Simulation summary

Task: estimate the RPBE//rev-vdW-DF2 result for SiH2Cl2 adsorbed on the Si-terminated (110) face of Mo3Si after preadsorption of 3.7 PF3 species per nm² (cell cross-section 1.35 nm^2) (remark: the same calculation in rev-vdW-DF2 missed its lab check on clean surfaces; the layer rearranges into a higher form than its reference, and a lower one may exist; an adsorbed state may be short-lived).
Answer: adsorption energy E_ads (negative = bound) 0.57 eV and adsorption energy penalty vs. the clean surface (positive = weaker binding) 1.34 eV

Task: estimate the ωB97X-D3(BJ) result for the reactant complex of the gas-phase abstraction Mo((CH3)3CN)2(N(CH3)2)2 + OH → Mo(CH3C(CH2)(CH3)N)((CH3)3CN)(N(CH3)2)2 + H2O (doublet).
Answer: entropy relative to the separated reactants at 298 K and 1 bar -151.9 J/(mol K), r(Mo–O) for the extra bond linking the two reactants 1.98 angstrom, MBO(Mo–O) for the additional bond between reactants 1 and 2 0.90, Hirshfeld partial charge summed over the first reactant's atoms 0.28 e and spin density summed over the first reactant's atoms 0.98

Q: What does HSE06 on r2SCAN geometries give for an O atom (bonded to 1 Ga and 2 Zn at 1.81 to 1.94 Å) in non-crystalline In–Ga–Zn oxide with [In]:[Ga]:[Zn] = 1:3:6 (pristine, quenched model 7) (remark: such values missed their lab check; a learned potential made the glass)?
A: The C_Q(¹⁷O) is 4.47 MHz.

Task: estimate the PBEsol on r2SCAN+rVV10 geometries result for a shorted capacitor of polar (Pca21) Hf0.5Zr0.5O2 (001) between W(110) electrodes (8 cation planes thick, ordered alloy, bcc W strained to fit the film, abrupt single-domain model, polarization counted from cubic fluorite, with Sc in place of all the outermost cations and 1/2 O removed for each outermost cation at its top interface, polarized toward the top interface) (remark: the same calculation in HSE06 missed its lab check; the film became distorted at an interface).
Answer: electron Schottky barrier height with polarization pointing away from the interface 1.17 eV, electron SBH at the interface on the head side of the polarization vector 0.64 eV, depth of the valence-band maximum below the electrode Fermi level (P away from the interface) 2.86 eV and hole barrier height for polarization directed toward the interface 3.38 eV